{"compound": "Fe-1212 (FeCu2YSr2O7)", "space_group": "Ima2", "method": "r²SCAN+U", "hole eff. mass (b direction) [m0]": 0.34, "mh* (∥ c) [m0]": 0.49}
{"compound": "Ga3ZnSc3Ge2", "space_group": "P-62m", "method": "r²SCAN", "reflectance at a wavelength of 450 nm [%]": 55, "reflectance at a wavelength of 550 nm [%]": 53, "reflectance at a wavelength of 633 nm [%]": 56, "reflectance at a wavelength of 650 nm [%]": 57}
{"compound": "Mn2NbHf", "space_group": "P4/mmm", "method": "r²SCAN", "N(EF) with SOC [per eV per atom]": 0.52, "atomisation energy per atom including spin-orbit effects [eV per atom]": 4.73}
{"compound": "PdSe6Br2", "space_group": "P-1", "method": "HSE", "calculated minimum direct band gap [eV]": 1.62, "calculated band gap in the presence of spin-orbit coupling [eV]": 1.60}
{"compound": "RuCdRbBr6", "space_group": "C2", "method": "r²SCAN+rVV10 shifted to the HSE06 gap", "calculated E_onset − Eg [eV]": 0.04, "direct optical absorption onset E_onset at 10 μm⁻¹ [eV]": 2.17, "linear absorption coefficient (direct transitions, 589 nm) [per μm]": 6.3, "ideal solar conversion efficiency of a 0.5 micron thick PV cell without phonon-assisted absorption [%]": 12.9}
{"compound": "WTaBa2O6", "space_group": "Fm-3m", "method": "r²SCAN+U", "avg. Bader vol. (Ba) [Å³]": 21.4, "avg. Bader vol. (Ta) [Å³]": 8.9, "avg. Bader vol. (W) [Å³]": 12.4, "avg. Bader vol. (O) [Å³]": 12.5}
{"compound": "FeZrB4", "space_group": "Cmmm", "method": "r²SCAN", "formation energy per atom [eV per atom]": -0.6}
{"compound": "Bi2SnPt3", "space_group": "Cmcm", "method": "r²SCAN", "avg. Bader vol. (Pt) [Å³]": 22.4, "avg. Bader vol. (Sn) [Å³]": 18.9, "avg. Bader vol. (Bi) [Å³]": 23.4}
{"compound": "Mg2ZrIn5", "space_group": "I4/mmm", "method": "r²SCAN", "CIE L*": 87, "a* value": -1, "b* value": 1, "chroma C*": 2}
{"compound": "Sc4CaSb5", "space_group": "Immm", "method": "r²SCAN+rVV10", "unscreened Drude ħω_p [eV]": 2.68, "lowest bare plasma energy over all polarisations [eV]": 1.94, "energy of the lowest plasmon mode [eV]": 15.23, "total solar absorptance of an opaque surface [%]": 57, "visible transmittance T_vis at a film thickness of 10 nm [%]": 34, "hyperbolic bandwidth [eV]": 0.00}
{"compound": "Sn2BaO3", "space_group": "Imma", "method": "r²SCAN", "average Ba Bader charge [e]": 1.61, "average Sn Bader charge [e]": 1.25, "average O Bader charge [e]": -1.37}
{"compound": "C24H24O18Yb2", "space_group": "P-1", "method": "r²SCAN+rVV10", "average Yb Bader charge [e]": 2.30, "average H Bader charge [e]": 0.36, "average C Bader charge [e]": 0.41, "average O Bader charge [e]": -1.28}
{"compound": "Zr6Rh5Ir", "space_group": "Immm", "method": "r²SCAN", "N(EF) with SOC [per eV per atom]": 0.80, "atomisation energy per atom including spin-orbit effects [eV per atom]": 6.33}
{"compound": "NpS2Cl2", "space_group": "C2/m", "method": "r²SCAN+rVV10 shifted to the HSE06 gap", "refractive index at 589 nm at 20° to the c axis": 2.34, "refractive index at 589 nm for light polarized at 42° to b": 2.53, "refractive index at 589 nm for light polarized at 53° to b": 2.91}
{"compound": "AlIr2Sc4", "space_group": "R-3m", "method": "r²SCAN", "per-atom electron population of the occupied Sc(3d) states": 1.8, "centre of gravity of the occupied Sc 3d states with respect to the Fermi energy [eV]": -2.11, "per-atom electron population of the occupied Ir(5d) states": 8.1, "centre of gravity of the occupied Ir 5d states with respect to the Fermi energy [eV]": -2.88, "per-atom electron population of the occupied Al(3p) states": 2.7, "centre of gravity of the occupied Al 3p states with respect to the Fermi energy [eV]": -2.47}
{"compound": "PtRh9Cr2", "space_group": "P-1", "method": "r²SCAN", "volume per atom [A^3/atom]": 14}